amorphous SiO2 bearing 4.1 OH groups per square nanometer, Si atom (in I2Si; bonded to 2 I, and to 2 O of the surface) of the adsorbed product of the step O-H* + O-SiI3* → (O)2SiI2* + HI (earlier: SiI4 binds at O-H and loses I as HI), adsorption density 0.69 nm⁻²; r2SCAN ΔSCF on r2SCAN+rVV10 geometries (remark: its lab check passed, but had no case like this; one small patch, and a learned potential made the glass; the surface is metastable, as it has a lower form; the product may have lower forms); EB(Si 2p3/2) (adsorbate-free surface E_vac = 0, calibrated to one experimental line): 108.86 eV; silicon 2p3/2 core-electron binding energy shift (ΔCEBE) from the same level in the substrate: 0.00 eV; Si 2p3/2 initial-state shift vs. the substrate line: 0.70 eV; final-state relaxation term in BE(Si 2p3/2) − BE(substrate Si 2p3/2): -0.70 eV
amorphous indium gallium zinc oxide with an atomic ratio of In:Ga:Zn = 2:1:3, O atom (of a hydroxyl; neighbours In at 2.20 Å (which has 5 O), Zn at 2.26 Å (5 O), In at 2.40 Å (6 O); H at 1.005 Å; 1.0 Å from the defect) at interstitial H (charge +1; as a hydroxyl; nearest metals In at 2.5 Å, In at 2.6 Å, Ga at 2.6 Å, Zn at 2.7 Å and In at 2.7 Å); LAK on r2SCAN geometries (remark: such values missed their lab check; a learned potential made the glass; the sign means little, as η is near 1); ¹⁷O C_Q: -3.85 MHz; ηQ: 0.72
a shorted capacitor of polar (Pca21) Hf0.5Zr0.5O2 (001) between RuAl(110) electrodes, 8 cation planes thick, ordered alloy, CsCl-type RuAl strained to fit the film, abrupt single-domain model, polarization counted from cubic fluorite, with 1/2 H added for each outermost cation at its top interface, polarized toward the top interface, at the interface that the polarization points away from; r2SCAN+rVV10 (remark: not checked against measurements); density of atomic contacts across the interface between film-side O and electrode-side Al: 7.6 per nm²; closest O(film)···Al(electrode) contact: 1.82 Å; mean contact distance between the film's oxygen and the electrode's aluminum atoms: 1.86 Å; density of atomic contacts across the interface between film-side O and electrode-side Ru: 11.4 per nm²; closest O(film)···Ru(electrode) contact: 2.14 Å; mean contact distance between the film's oxygen and the electrode's ruthenium atoms: 2.22 Å
H-covered GaP(001)-2×2, neutral N atom on P's site, one H on each dimer, 1.18 nm² cell; rev-vdW-DF2//r2SCAN+rVV10 (remark: r2SCAN+rVV10 missed its lab check); segregation energy from the ninth atomic layer to the top atomic layer (a covered site) (negative if favourable): -0.41 eV; segregation energy from the ninth atomic layer to the top atomic layer (a threefold site next to one anion) (negative if favourable): -0.12 eV; E_seg (atomic layer 9 → 3, negative = favorable): -0.56 eV; energy change on moving the solute from the ninth to the fifth atomic layer (negative if favourable): -0.03 eV; E_seg from atomic layer 9 to atomic layer 7 (negative if favourable): -0.13 eV
Si-O bond-breaking reaction between the SiON model cluster Si(OH)3-OSi(NH2)3 and water in aqueous solution, extra explicit H2O: 3, medium: pure water, mechanism: associative; ωB97M-V/SMD//B3LYP-D4 (remark: this method missed its lab check); E_elec(RC) rel. to isolated reactants: -59.8 kJ/mol; electronic energy of the first transition state (Si-O bond formation) relative to the separated reactants: -5.8 kJ/mol; electronic energy change from the separated reactants to the first intermediate (adduct): -9.8 kJ/mol; electronic energy ΔE of the second TS (transfer of 2 H) measured from the separated reactants: 16.7 kJ/mol; E_elec rel. to isolated reactants (2nd intermediate, adduct): -30.3 kJ/mol; third-step (Si–O bond scission) transition-state electronic energy relative to the reactants at infinite separation: -8.1 kJ/mol
non-crystalline In-Ga oxide of metal composition In:Ga = 1:5, O atom (bonded to 3 Ga; 3.41 Å from the defect) at interstitial H (charge -1; as a hydroxyl; nearest metals Ga at 2.3 Å, Ga at 2.5 Å, Ga at 2.6 Å, Ga at 2.7 Å and Ga at 2.7 Å); r2SCAN (remark: such values missed their lab check; a learned potential made the glass; metals trap two of the electrons, and in HSE06 such forms are almost never as stable as charge +1; includes a lasting rearrangement of the glass); ¹⁷O C_Q: 5.12 MHz; ηQ: 0.29
amorphous LaAlO3, reaction Al-O + H2 → Al-H + H-O of one molecule with one Al-O bond, at one 1.81 Å bond picked as typical, with the attacked Al bonded to 5 O, and the leaving O to 2 Al and 1 La at angles of 114° and 125° to the bond; PBE0-D3(BJ) on r2SCAN+rVV10 geometries (remark: not checked against measurements; a learned potential made the glass; other bonds change too; the search is unsure in glasses with a metal); insertion energy of the intact molecule from the gas phase to a site beside the bond in the empty glass: 0.82 eV
cubic BAs (space group F-43m, #216), H at an interstitial site adjacent to a substitutional Si impurity at the As site, charge 0, Cs symmetry, local vibrational mode: the 6th highest of 9, a bend or wag of H across its bonds to B and Si, in a phonon gap; r2SCAN (remark: its lab check passed, but had no case like this); harmonic vibrational wavenumber: 443 cm⁻¹; harmonic LVM frequency ω with ³⁰Si instead of ²⁸Si as the defect Si atom: 442 cm⁻¹
rutile TiO2 (space group P42/mnm), Rh on Ti's site, net spin 1 μB at charge 0 and 0 μB at charge -1; r2SCAN (remark: depends on the cell's size); mass-weighted displacement ΔQ between charge states 0 and -1: 1.02 amu^½ Å; maximum atomic displacement between charge states 0 and -1: 0.05 Å
Si(100)-(2×1) with the dangling bond of each dimer atom saturated by H, band of the rock of CH3 bonded to O (mixed with the O-C stretch of CH3 bonded to O; 2 modes per cell) at the reacting site after the step Si-H* + Hf(MeCp)2Me(OMe) → Si-Hf(MeCp)2(OMe)* + CH4, simulation cell of 1.2 nm²; r2SCAN+rVV10 (remark: the product may have lower forms); intensity-weighted mean harmonic frequency: 1180 cm⁻¹; harmonic frequency with H replaced by D: 912 cm⁻¹
Ru2Al3 (space group I4/mmm, #139), Os2Al3 structure, sheared on the (110) plane in the [1-10] direction, all other stresses zero; r2SCAN; strain perpendicular to the slip plane at a shear strain of 1.4%: 0.0 %; strain perpendicular to the slip plane at a shear strain of 3.5%: 0.1 %; strain perpendicular to the slip plane at a shear strain of 7%: 0.3 %; strain perpendicular to the slip plane at a shear strain of 10.5%: 0.6 %; strain perpendicular to the slip plane at a shear strain of 14%: 1.1 %; strain perpendicular to the slip plane at a shear strain of 17.5%: 1.6 %
amorphous Ga-Zn oxide (Ga:Zn = 1:2), Zn atom (bonded to 4 O; 3.88 Å from the defect) at an O vacancy with one H 4.0 Å away (charge -1; as H on metal; the missing O was bonded to 1 Ga and 2 Zn; the metals nearest to the vacant site are Zn at 1.4 Å, Zn at 1.7 Å, Ga at 2.1 Å, Ga at 3.1 Å and Zn at 3.2 Å); HSE06 on r2SCAN geometries (remark: such values missed their lab check; a learned potential made the glass; metals trap two of the electrons, and in HSE06 such forms are almost never as stable as charge +1); ⁶⁷Zn C_Q: -18.6 MHz
non-crystalline In-Ga oxide of metal composition In:Ga = 1:2, O atom (bonded to 2 In and 2 Ga; to 2 In and 1 Ga without the defect; 2.79 Å from the defect) at an O vacancy holding one H (charge -1; as H on metal; the missing O was bonded to 1 In and 2 Ga; nearest metals Ga at 1.7 Å, Ga at 1.9 Å, In at 2.2 Å, In at 3.2 Å and Ga at 3.5 Å); HSE06 on r2SCAN geometries (remark: such values missed their lab check; a learned potential made the glass; the structure isn't a minimum in HSE06; metals trap two of the electrons, and in HSE06 such forms are almost never as stable as charge +1); ¹⁷O C_Q: 3.00 MHz
B-Ta2O5 (space group C2/c), La on Ta's site; r2SCAN with HSE06 band edges (remark: a further charge may be stable); q_max (stable charge states): 2 e
monoclinic ZrO2 (space group P21/c, #14), substitutional Si impurity at the Zr site adjacent to a substitutional La impurity at the Zr site, charge -1, atom: Si with 4 O at 1.63 to 1.69 Å, part of the defect; PBEsol ΔSCF on r2SCAN geometries (remark: such values missed their lab check; the frozen core may make Si's shifts 10 to 20% too large); ΔEB(Si 2p) relative to Si_Zr (q = 0): -0.34 eV
Ga7AlAs8 (space group F-43m, #216), substitutional Bi impurity at the Ga site, ordered alloy, Wyckoff position 4a, coordinated by 4 As at an average distance of 2.46 Å; DD-RSH-CAM; 0–0 transition energy for hole capture starting from charge state 0: 0.93 eV
wurtzite AlN (space group P63mc), C on Al's site, charge 0, Cs symmetry; RPBE at r2SCAN's lattice; mean separation of the defect's carbon atom from 3 neighbouring nitrogen atoms: 1.488 Å
Cl on O's site in amorphous In-Ga-Zn oxide (In:Ga:Zn = 1:4:1), at an O site originally bonded to Ga at 1.91 Å, Zn at 1.92 Å, In at 2.44 Å; r2SCAN (remark: a learned potential made the glass; not checked against measurements; one site in one model); Fermi level, counted upwards from the conduction band minimum, at which the ion takes two electrons and parts into a neutral O vacancy and a distant ion (charge +1): 0.86 eV
the aqueous reaction HF + SnF3(OSi(OH)3) → Si(OH)4 + SnF4, undissociated molecules at 1 mol/L in pure water, no explicit solvent; DLPNO-CCSD(T)/CBS//B3LYP-D4 plus ωB97M-V/SMD solvation (remark: checked against only a few measurements; the continuum hydrates HF too weakly); ΔG_rxn at 25 °C: -9.1 kJ/mol
fluorinated bixbyite Y2O3(111) surface (3.1 bridging F/nm²), C atom (in C5HF6O2; bonded to H and 2 C) of reacted hexafluoroacetylacetone (enol) (split into C5HF6O2 (on Y) and H (on O)), adsorption density 0.52 nm⁻²; r2SCAN+rVV10 (remark: other products may be lower); d(C–H): 1.08 Å; shortest C-C bond distance: 1.39 Å; largest bond length d(C–C): 1.41 Å; vertical position with respect to the top non-H surface atom prior to adsorption: 2.1 Å
non-crystalline In-Zn oxide of metal composition In:Zn = 1:5, O vacancy with one H 3.3 Å away (charge 0; as H on metal; the missing O was bonded to 4 Zn; the metals nearest to the vacant site are In at 1.8 Å, Zn at 2.0 Å, Zn at 2.1 Å, In at 2.5 Å and Zn at 3.4 Å); HSE06 (remark: not checked against measurements; a learned potential made the glass; a separate and much higher structure than the next lower charge's; it may ionize in a larger cell); relative energy E_rel (zero at the mean of the two neighboring charge states, positive for a never-stable form): 2.60 eV
β-Ga2O3, substitutional Cd impurity at the Ga site, at the Ga site with 6 O neighbors (average distance 2.00 Å), spin moment 1 μB in the 0 charge state and 0 μB in the -1 charge state; DD-r2SCAN; (0/1-) thermodynamic transition level above the valence band edge: 1.61 eV; (0/1-) thermodynamic transition level below the conduction band edge: 3.94 eV
hydroxylated monoclinic HfO2(-111), with 2.3 terminal OH, 2.3 bridging OH and 2.3 H2O per nm², Mo atom (bonded to 6 F, and to 2 O of the surface) of intact adsorbed MoF6, coverage 0.76 per nm²; r2SCAN ΔSCF on r2SCAN+rVV10 geometries (remark: not checked against measurements; a bond of the surface opens; less sure, as electrons probably drifted into a level that the hole pulls down; less sure for a transition metal in a compound); ΔEB(Mo 3d5/2) relative to Mo bound to 6 F in MoF6(g): -4.23 eV; screening contribution to the Mo 3d5/2 binding energy shift with respect to Mo bound to 6 F atoms in gaseous MoF6: -2.68 eV
polar orthorhombic (Pca21) HfO2 with Sr on 3.12% of the cation sites and Nb on 6.25% of the cation sites, stress-free, one quasi-random Hf29Nb2SrO64 cell, uniform polarization reversal with the polar and spacer layers swapping roles; r2SCAN (remark: not checked against measurements; another path to the same state is lower); energy barrier to polarisation reversal, ΔEb: 51.7 meV per formula unit
beta-Si3N4, substitutional Rh impurity at the Si site, charge -1, spin 1, about C1 symmetry, nucleus: Si with 4 N at 1.66 to 1.75 Å, 3.11 Å from the atom with the most spin; r2SCAN on HSE06 geometries (remark: the isotropic part lacks core polarization); isotropic ²⁹Si hyperfine parameter A_iso: -6.86 MHz; anisotropic part b of the silicon-29 hyperfine interaction (where A∥ = a + 2b): 0.61 MHz
Be_B-doped cubic BN (F-43m) at 6.25% B-site occupancy (5.3×10^21 cm^-3), neutral dopant in a -43m configuration, repeated periodically, cell clamped at the dopant-free r2SCAN lattice; r2SCAN (remark: not checked against measurements); mean Be nearest-neighbour bond length: 1.650 Å; Be off-centering distance: 0.00 Å; mean NN distance dNN of the replaced atom (undoped host): 1.563 Å
corundum (Al2O3), missing O atom adjacent to a substitutional Hf impurity at the Al site, charge -1, spin 1, about C1 symmetry, nucleus: O with 4 Al at 1.86 to 1.98 Å, 3.23 Å from the atom with the most spin; r2SCAN on HSE06 geometries (remark: the ground state is unsure; in a test radical the isotropic part was over 25% off the all-electron value); ¹⁷O Fermi contact term: -35.2 MHz; electron–nuclear dipolar coupling constant T for ¹⁷O (A∥ = A_iso + 2T): -2.92 MHz
Pca2_1 Hf0.5Zr0.5O2(111) ferroelectric capacitor with Pt(111) electrodes under short-circuit boundary conditions, 6 cation planes thick, ordered alloy, fcc Pt strained to fit the film, abrupt single-domain model, polarization counted from cubic fluorite, with 1/2 O removed for each outermost cation at its top interface, polarized toward the top interface; PBEsol on r2SCAN+rVV10 geometries (remark: the same calculation in HSE06 missed its lab check; an electrode reconstructed); electron injection barrier at the electrode from which the polarization points away: 2.10 eV; electron barrier Φe at the interface with positive bound polarization charge: 1.89 eV; hole barrier Φh at the interface with negative bound polarization charge: 1.92 eV; hole barrier height for polarization directed toward the interface: 2.13 eV
zircon-type HfSiO4, missing O atom adjacent to a substitutional F impurity at the O site, charge 0, spin 1/2, about Cs symmetry, nucleus: O with 1 Si at 1.63 Å and 2 Hf at 2.13 to 2.24 Å, 2.97 Å from the atom with the most spin; HSE06 (remark: this charge is never the stable one); ¹⁷O Fermi contact term: -6.91 MHz; electron–nuclear dipolar coupling constant T for ¹⁷O (A∥ = A_iso + 2T): -1.25 MHz; Voronoi spin population of the atom: 0.012 electrons; integrated s spin density inside the atomic PAW sphere: 0.001 electrons; p-orbital spin population in the atom's PAW sphere: 0.004 electrons
gaseous SbCl2(NEtMe)⁻, doublet, anion of: dichloro(ethylmethylamido)antimony; ωB97X-D3(BJ); central atom–ligand distance d(Sb–Cl): 2.626 Å; distance between Sb and N: 2.010 Å; ∠Cl–Sb–Cl: 179 °; narrowest Cl–Sb–N angle: 89 °; θ_max(Cl–Sb–N): 90 °
inward F diffusion at Ir(111), areal density 1.7 F nm⁻², inward hop from the lowest-energy on-surface site to the lowest-energy site between 2.15 and 4.3 Å deep; r2SCAN+rVV10 on rescaled rev-vdW-DF2 geometries (remark: not checked against measurements; the saddle leads to a state with a displaced host atom); overall ΔE‡ (no ZPE correction): 6.84 eV
amorphous In-Ga-Zn oxide (In:Ga:Zn = 2:1:1), nearest metal to an H on metal at an O vacancy holding one H (charge -1; with two electrons trapped on metals); r2SCAN ΔSCF (remark: not checked against measurements; a learned potential made the glass; without the cell's charged background, about 0.2 eV higher per unit of positive charge; most sites may ionize in a larger cell; some sites include a lasting rearrangement of the glass; most sites are probably less stable than at charge +1); In 3d ⟨ΔEb⟩ over 10 In sites (zero at the mean In binding energy of the film without defects): -0.13 eV; In 3d CLS (min. of 10 In sites, site BE minus average In BE in the defect-free film): -0.57 eV; In 3d chemical shift with respect to the average In 3d binding energy in the defect-free film, highest of 10 sites where that atom is indium: 0.15 eV; In 3d XPS binding energy shift from the indium average of the defect-free film, mean of the 6 sites coordinated to 4 O and 1 H: -0.03 eV; In 3d XPS binding energy shift from the indium average of the defect-free film, mean of the 4 sites coordinated to 5 O and 1 H: -0.29 eV; Zn 2p ⟨ΔEb⟩ over 13 Zn sites (zero at the mean Zn binding energy of the film without defects): 0.01 eV